Simulation summary

## CaAl2P2 (R-3m)
PET-OMAD-S (machine-learned potential) results
lowest optical phonon frequency at Γ (imaginary shown as negative): 119.5 cm^-1
average lattice thermal conductivity at 300 K: 15.88 W/(m K)
basal-plane (⊥ c) lattice thermal conductivity at T = 300 K: 17.00 W/(m K)
c-axis phonon thermal conductivity κph at T = 300 K: 13.64 W/(m K)
lattice thermal conductivity (κxx + κyy + κzz)/3 at 300 K with one isotope per element: 16.10 W/(m K)

## SnSeTe (P-3m1)
DFT (LDA) results
lowest optical phonon frequency at Γ (imaginary shown as negative): 38.02 cm^-1